DFT results

Q: What does r2SCAN meta-GGA give for KIrTe2 (R-3m)?
A: The ΔH$_f$ is -0.64 eV/atom.

Task: estimate the rev-vdW-DF2 result for CrO$_2$Cl$_2$ (No. 4).
Answer: volume 21.0 Å³ per atom

Task: estimate the TASK result for Ge$_3$Si$_3$N$_8$ (No. 146) ([0001] axis strained uniaxially by -1.5%).
Answer: calculated band-gap energy 4.49 eV

Task: estimate the PET-OMat-S (machine-learned potential) result for chalcopyrite-type CuPN$_2$ (under biaxial strain of -0.8% in the (100) plane).
Answer: volume 9.7 Å³ per atom

Task: estimate the DFT-LDA result for Ti$_2$TaSiC$_4$ (No. 156) (remark: doubtful: it includes the strain energy of another functional's geometry).
Answer: ΔH$_f$ -0.05 eV/atom

Q: What does r2SCAN meta-GGA give for AgAl2S4 (P-42m)?
A: The volume is 22.0 Å³ per atom.

Task: estimate the r2SCAN meta-GGA result for Al$_4$Au$_3$AgO$_8$ (No. 166).
Answer: bulk modulus 189 GPa

Q: What does DFT-LDA give for ZrMoSi (I4/mmm) (remark: doubtful: it includes the strain energy of another functional's geometry)?
A: The ΔH$_f$ is -0.66 eV/atom.